Relaxed structures from a DFT study of these cases:
- Si on As's site with added H near the interface of Al2O3 on As-terminated In0.5Ga0.5As(001)
- Si on As's site near the interface of Al2O3 on As-terminated In0.5Ga0.5As(001)

They can include metastable forms and reference structures, such as a clean host or a free molecule. Learned potentials proposed many of the starting structures, and made any amorphous part.

A periodic cell (Al58As55Ga24H5In24O81Si, charge -2), relaxed in HSE06:
248
Lattice="11.849 0 0 0 11.7451 0 -0.5169 -0.4714 31.2563" pbc="T T T"
As 0.915 0.728 0.217
As 7.954 2.12 0.167
As 4.17 4.719 0.184
As 8.118 7.753 0.26
As 10.652 4.824 0.378
H 5.267 5.752 0.387
As 0.661 6.49 0.483
As 3.447 9.336 0.638
As 9.603 9.699 0.631
In 11.802 2.752 1.555
In 5.734 2.929 1.639
In 5.782 8.727 1.553
Ga 2.647 11.469 1.599
Ga 8.524 0.02 1.706
Ga 9.006 5.923 1.844
Ga 2.631 5.709 1.875
In 11.692 8.597 1.874
As 4.124 1.298 2.993
As 10.083 1.38 3.094
As 7.383 4.397 3.093
As 4.192 7.179 3.168
As 7.26 10.178 3.184
As 1.423 4.108 3.278
As 1.389 10.123 3.293
As 10.142 7.268 3.499
Ga 8.688 2.815 4.575
In 5.66 11.649 4.636
Ga 2.852 2.707 4.667
In 5.718 5.699 4.684
Ga 2.807 8.623 4.67
In 11.58 11.602 4.665
In 11.724 5.626 4.773
Ga 8.65 8.733 4.761
As 1.421 1.272 6.116
As 7.323 1.343 6.075
As 4.138 10.127 6.133
As 4.183 4.177 6.156
As 10.036 4.202 6.152
As 1.456 7.162 6.162
As 7.286 7.202 6.156
As 10.045 10.155 6.197
In 11.68 2.746 7.611
Ga 2.8 5.672 7.608
Ga 8.678 5.716 7.611
In 11.667 8.626 7.627
Ga 2.765 11.558 7.627
Ga 8.67 11.629 7.61
In 5.771 2.746 7.662
In 5.716 8.67 7.655
As 4.156 1.264 9.098
As 10.07 1.294 9.072
As 1.415 4.235 9.068
As 7.335 4.257 9.109
As 4.141 7.137 9.076
As 10.056 7.158 9.085
As 1.411 10.092 9.099
As 7.333 10.147 9.083
Ga 2.793 2.77 10.545
Ga 8.731 2.774 10.555
In 5.705 5.696 10.611
In 11.635 5.659 10.572
Ga 2.768 8.577 10.564
Ga 8.686 8.655 10.563
In 5.763 11.574 10.626
In 11.653 11.565 10.568
As 1.389 1.339 11.986
As 7.354 1.364 12.037
As 1.37 7.124 12.029
As 7.315 7.183 12.02
As 4.192 10.003 12
As 10.085 10.091 12.037
As 4.15 4.174 12.074
As 10.086 4.176 12.064
Ga 2.798 -0.197 13.316
Ga 8.757 -0.096 13.475
Ga 2.705 5.617 13.509
Ga 8.607 5.624 13.47
In -0.158 2.74 13.619
In -0.203 8.589 13.553
In 5.749 8.578 13.626
In 5.856 2.85 13.653
As 4.145 1.218 14.779
As 1.437 10.189 14.81
As 9.957 7.081 14.897
As 7.414 10.202 14.904
As 4.04 7.043 14.989
As 10.15 1.232 15.11
As 1.398 4.205 15.149
Si 7.369 4.352 15.102
Ga 2.831 8.793 16.287
In 5.616 -0.247 16.351
Ga 2.796 2.469 16.435
Ga 8.75 2.854 16.417
Ga 8.748 8.681 16.389
In 11.462 5.664 16.516
In 5.69 5.674 16.567
In -0.075 11.439 16.603
As 0.717 7.889 17.475
As 6.517 7.995 17.579
As 7.353 1.274 17.729
H 8.419 0.193 17.753
As 2.139 0.51 17.783
As 4.579 3.465 17.801
As 10.652 9.414 17.918
As 4.622 9.602 17.86
As 10.081 4.231 18.215
H 8.765 6.779 18.321
H 1.078 7.637 18.927
Al 3.028 3.969 19.445
Al 8.658 5.857 19.672
Al -0.091 3.679 19.837
O 1.435 4.672 19.763
O 6.859 5.916 19.843
O 9.625 11.436 19.804
O 0.056 1.894 19.961
Al 6.91 7.849 19.965
Al 1.622 0.992 20.09
Al 7.476 1.736 20.133
O 6.894 9.633 20.219
O 4.494 0.393 20.339
Al 10.418 1.052 20.416
O 9.146 2.303 20.473
Al 8.293 10.656 20.534
O 3.837 5.176 20.579
O 8.643 7.548 20.642
Al 5.589 10.845 20.604
Al 4.538 2.033 20.68
O 2.746 2.512 20.699
O 6.157 2.812 20.697
O 7.113 0.183 20.937
Al 5.49 5.761 20.888
Al 2.147 5.852 21.049
O 5.436 7.518 21.149
O 1.118 -0.166 21.288
O 8.866 4.945 21.396
O 2.618 7.535 21.428
O 11.244 3.762 21.599
O 0.4 6.364 21.611
Al 9.736 8.296 21.833
Al 9.371 3.322 21.945
O 11.476 8.858 21.91
Al 4.126 8.337 22.032
O 9.078 9.953 21.983
O 4.704 10.063 22.016
O 10.504 0.852 22.233
O 6.33 5.132 22.39
Al 1.05 7.834 22.402
Al 0.612 10.368 22.368
O 4.469 2.692 22.472
Al 6.236 3.319 22.46
O 2.031 4.774 22.504
O 7.847 2.53 22.637
Al 0.233 4.952 22.621
Al 2.753 3.192 22.651
Al 8.06 5.795 22.7
O 1.895 9.397 23.035
O 9.173 7.148 23.102
Al 9.779 11.144 23.05
Al 11.457 1.97 23.258
O 1.294 2.434 23.261
O 10.122 3.052 23.649
Al 4.799 11.015 23.568
O 4.063 7.75 23.746
O 5.916 0.784 23.752
O 11.344 10.768 23.778
Al 7.514 1.465 24.01
O 8.489 -0.04 24.06
O 3.563 0.555 24.11
O 1.217 7.317 24.108
O 8.373 4.853 24.232
O 6.15 3.232 24.314
O -0.361 5.172 24.3
Al 4.663 2.001 24.406
O 6.107 10.017 24.361
O 3.215 3.289 24.584
O 6.967 6.804 24.584
Al 2.548 8.601 24.557
Al 8.68 7.489 24.795
O 8.923 9.178 24.827
O 3.738 10.006 24.835
O -0.012 1.434 24.929
Al 9.963 4.357 24.876
Al 5.248 7.158 24.891
Al 6.678 4.87 24.974
Al 7.716 10.343 24.965
Al 1.557 2.401 25.155
Al -0.143 -0.238 25.34
O 4.969 5.451 25.264
Al 0.807 6.102 25.331
Al 3.005 -0.267 25.644
O 7.93 1.72 25.765
Al 3.516 4.586 25.799
O 1.324 10.762 25.896
O 2.452 5.924 25.968
O 9.609 6.706 26.026
Al 5.285 9.886 25.981
O 4.94 2.042 26.238
O 1.024 3.69 26.21
O 2.448 1.315 26.268
O 2.206 8.465 26.311
O 9.878 3.489 26.417
O 5.221 8.14 26.363
O 10.351 0.096 26.46
Al 9.539 1.712 26.568
Al 6.572 2.488 26.622
O 6.857 4.247 26.641
O 7.027 10.294 26.599
O 0.304 6.719 26.934
O 4.369 11.138 26.878
Al 10.575 7.522 27.241
O 11.122 9.237 27.243
Al 1.11 9.57 27.317
Al 3.507 2.038 27.508
O 3.453 3.855 27.462
Al 2.143 7.016 27.473
Al 10.612 10.828 27.936
Al 1.131 3.665 27.953
Al 5.178 7.664 28.087
Al 7.671 10.045 28.226
O 9.376 1.975 28.337
O 6.898 2.092 28.3
Al 9.691 3.755 28.254
Al 6.76 4.912 28.266
O 3.816 6.56 28.276
O 6.576 6.64 28.434
O 8.406 8.492 28.35
O 0.451 11.116 28.358
O 1.833 2.122 28.604
O 11.359 4.123 28.639
O 1.774 8.484 28.648
O 9.033 11.149 28.649
Al 4.744 11.25 28.634
O 8.457 4.952 28.732
O 1.685 5.293 28.716
O 4.698 9.204 28.825
O 4.461 1.366 28.879
O 10.344 6.782 28.859
Al 3.611 4.908 28.96
O 6.543 11.218 28.994
Al 7.98 0.859 29.106
O 5.432 4.143 29.14
Al 8.438 6.89 29.092
O 2.972 11.076 29.204
Al 1.53 0.465 29.331
Al -0.079 5.739 29.322
Al 5.701 2.402 29.598
Al 3.041 9.316 29.591
H 9.502 9.43 30.456

A periodic cell (Al58As55Ga24H5In24O81Si, charge -2), relaxed in HSE06:
248
Lattice="11.849 0 0 0 11.7451 0 -0.5169 -0.4714 31.2563" pbc="T T T"
As 0.949 0.734 0.222
As 7.951 2.085 0.213
As 4.153 4.699 0.176
As 8.126 7.73 0.263
As 10.652 4.794 0.376
H 5.253 5.727 0.385
As 0.655 6.469 0.472
As 3.475 9.327 0.623
As 9.607 9.677 0.645
In 11.81 2.737 1.575
In 5.794 8.705 1.567
Ga 2.664 11.448 1.604
Ga 8.531 -0.011 1.742
In 5.725 2.917 1.672
Ga 9.013 5.899 1.846
Ga 2.627 5.691 1.879
In 11.7 8.574 1.881
As 4.128 1.273 3.011
As 10.097 1.357 3.111
As 7.39 4.383 3.105
As 4.197 7.158 3.172
As 7.267 10.148 3.209
As 1.428 4.097 3.294
As 1.401 10.101 3.294
As 10.154 7.24 3.502
Ga 8.697 2.795 4.591
Ga 2.859 2.69 4.684
In 5.724 5.684 4.699
Ga 2.818 8.606 4.682
In 5.672 11.632 4.659
In 11.598 11.578 4.681
In 11.732 5.612 4.798
Ga 8.672 8.703 4.778
As 1.434 1.251 6.131
As 7.336 1.325 6.093
As 4.147 10.108 6.149
As 4.197 4.155 6.17
As 10.044 4.182 6.168
As 1.471 7.148 6.179
As 7.307 7.174 6.168
As 10.065 10.128 6.213
In 11.691 2.727 7.626
Ga 2.817 5.655 7.624
Ga 8.685 5.684 7.644
Ga 8.687 11.604 7.625
In 5.784 2.726 7.688
In 11.688 8.607 7.66
In 5.751 8.66 7.658
Ga 2.777 11.541 7.652
As 4.17 1.244 9.125
As 10.087 1.268 9.083
As 1.423 4.219 9.079
As 4.196 7.11 9.066
As 10.059 7.144 9.104
As 1.434 10.076 9.131
As 7.344 10.142 9.104
As 7.355 4.214 9.15
Ga 2.849 8.562 10.549
Ga 8.744 2.707 10.603
Ga 2.799 2.758 10.562
In 11.627 5.631 10.586
In 5.731 5.673 10.642
Ga 8.699 8.65 10.589
In 11.662 11.554 10.6
In 5.778 11.562 10.67
As 1.447 7.091 11.948
As 1.41 1.324 12.013
As 7.335 7.175 12.043
As 4.236 9.972 12.047
As 7.372 1.308 12.122
As 4.164 4.15 12.094
As 10.089 4.135 12.084
As 10.075 10.101 12.069
Ga 2.85 -0.194 13.34
In -0.052 8.632 13.411
Ga 2.709 5.607 13.505
Ga 8.644 5.627 13.491
Ga 8.699 -0.201 13.635
In -0.166 2.699 13.649
In 5.88 2.853 13.694
In 5.785 8.532 13.709
As 10.23 7.036 14.691
As 4.231 1.159 14.826
As 1.425 10.245 14.81
As 3.989 7.04 15.001
Si 7.305 4.458 15.138
As 7.483 9.99 15.146
As 10.105 1.259 15.18
As 1.448 4.135 15.158
Ga 2.772 8.808 16.272
Ga 2.833 2.408 16.441
Ga 8.631 2.909 16.417
Ga 9.078 8.382 16.385
In 11.56 5.674 16.464
In 5.582 11.356 16.489
In -0.102 11.455 16.634
In 5.592 5.714 16.679
H 8.464 7.167 17.22
As 0.774 7.866 17.495
As 6.166 8.105 17.575
H 8.429 0.255 17.755
As 2.079 0.538 17.814
As 7.318 1.284 17.751
As 4.556 3.422 17.867
As 10.754 9.389 17.949
As 4.305 9.634 18.04
As 9.976 4.482 18.249
H 1.225 7.603 18.918
Al 2.956 4.001 19.432
O 9.59 -0.237 19.756
O 1.371 4.708 19.765
O 6.869 5.947 19.826
Al -0.196 3.767 19.861
Al 8.628 5.775 19.919
Al 6.834 7.898 19.858
O -0.021 1.978 19.988
Al 1.554 1.074 20.095
Al 7.469 1.756 20.148
O 6.885 9.669 20.198
O 4.505 0.443 20.334
O 8.744 7.544 20.375
Al 10.385 1.062 20.494
O 9.127 2.345 20.529
Al 8.289 10.701 20.51
Al 4.517 2.1 20.578
O 3.796 5.21 20.553
Al 5.581 10.888 20.611
O 2.69 2.549 20.7
O 6.155 2.856 20.679
Al 5.46 5.79 20.859
O 7.107 0.21 20.962
Al 2.112 5.883 21.044
O 5.435 7.542 21.132
O 1.111 -0.087 21.31
O 2.604 7.56 21.422
O 11.144 3.874 21.605
O 8.747 4.998 21.564
O 0.371 6.414 21.617
Al 9.801 8.29 21.633
O -0.342 8.915 21.855
O 9.095 9.912 21.882
Al 9.322 3.361 21.996
Al 4.119 8.364 22
O 4.694 10.089 22.01
O 10.484 0.752 22.282
O 4.432 2.714 22.439
Al 6.177 3.354 22.429
O 6.24 5.16 22.395
Al 1.05 7.879 22.396
Al 0.612 10.424 22.368
O 1.987 4.789 22.493
Al 2.705 3.193 22.603
Al 0.194 4.999 22.625
O 7.795 2.597 22.659
Al 7.919 5.918 22.871
O 9.234 7.208 22.967
O 1.891 9.428 23.042
Al 9.718 10.905 23.196
Al 11.418 1.884 23.293
O 1.242 2.461 23.268
Al 4.774 11.027 23.56
O 10.096 3.016 23.663
O 4.075 7.769 23.716
O 5.88 0.783 23.759
O 11.377 10.745 23.826
O 8.453 0.047 24.018
Al 7.463 1.514 24.003
O 3.524 0.56 24.101
O 1.218 7.324 24.097
O 6.107 3.196 24.301
O 8.324 4.889 24.35
O 11.44 5.191 24.312
O 7.061 7.037 24.262
Al 4.623 1.997 24.393
O 6.102 10.036 24.354
Al 2.559 8.603 24.548
O 9.014 9.448 24.529
O 3.217 3.318 24.582
Al 8.779 7.728 24.613
Al 5.358 7.212 24.771
O 3.741 10.012 24.84
Al 9.951 4.31 24.869
Al 7.684 10.465 24.936
O -0.011 1.432 24.97
Al 6.666 4.704 25.046
Al 1.549 2.429 25.152
O 5.076 5.51 25.244
Al 0.812 6.097 25.316
Al -0.131 -0.241 25.376
Al 3.009 -0.253 25.649
O 7.894 1.707 25.792
Al 3.576 4.629 25.771
O 2.472 5.932 25.937
O 1.345 10.778 25.933
O 9.567 7.009 25.951
Al 5.291 9.879 25.969
O 4.928 2.017 26.238
O 1 3.718 26.202
O 2.448 1.339 26.263
O 5.301 8.122 26.302
O 2.218 8.471 26.308
O 9.859 3.486 26.429
O 10.337 0.094 26.476
Al 9.516 1.705 26.582
O 7.083 10.275 26.577
Al 6.545 2.398 26.711
O 6.816 4.16 26.704
O 0.297 6.727 26.907
O 4.398 11.145 26.863
Al 10.589 7.576 27.227
O 11.142 9.277 27.262
Al 1.133 9.587 27.33
O 3.493 3.883 27.43
Al 3.501 2.064 27.503
Al 2.15 7.017 27.455
Al 1.121 3.681 27.941
Al 5.202 7.649 28.033
Al 10.627 10.858 27.971
O 3.831 6.559 28.244
Al 7.679 10.052 28.233
Al 9.692 3.741 28.28
Al 6.757 4.884 28.307
O 9.37 1.968 28.352
O 6.891 2.07 28.381
O 6.586 6.616 28.41
O 8.386 8.502 28.386
O 0.465 11.149 28.373
O 1.848 2.153 28.599
O 11.359 4.132 28.639
O 1.781 8.48 28.645
Al 4.747 11.255 28.62
O 8.461 4.945 28.733
O 1.688 5.311 28.687
O 9.04 11.15 28.683
O 10.338 6.786 28.818
O 4.709 9.189 28.768
O 4.45 1.371 28.876
Al 3.614 4.915 28.948
O 6.541 11.213 28.984
Al 8.434 6.89 29.086
Al 7.986 0.845 29.164
O 5.426 4.134 29.179
O 2.985 11.066 29.186
Al 1.557 0.484 29.338
Al -0.08 5.755 29.306
Al 3.069 9.301 29.575
Al 5.67 2.392 29.662
H 9.503 9.421 30.47
